DFT results

With r2SCAN + harmonic transition-state theory, we obtain for three-coordinated Si bonded to one Ge, one O and one Si near the interface of HfO₂/SiO₂ on Si₀.₇₅Ge₀.₂₅(001) biaxially strained to Si (0.6 Å into the Si0.75Ge0.25 from interface 1, the upper (001) face of Si0.75Ge0.25 against SiO2, total charge -1, reaction: Si-H → bare Si + H in a nearby bond) (remark: one path at one site in one model; the bonds that change differ from those named; only H's modes are counted; no tunnelling; the same calculation in HSE06 missed its lab check) a deuterium kinetic isotope effect (kH/kD) for the backward reaction at 125 °C of 2.6 and a deuterium kinetic isotope effect (kH/kD) for the backward reaction at 400 °C of 1.9.